Calculated properties

r2SCAN+rVV10 run on a single Zn adatom on Si(100)-(2×1), with one OH and one H on each dimer, and every OH on the same side of the row (remark: this method missed its lab check on metal adatoms) finished: adsorption energy from the free atom, in one structure with a surface group's bond to H opened = -1.008 eV